{"formula": "Ti2Ag3", "sg": "Cmcm", "xc": "PBEsol", "calculated band gap [eV]": 0.00}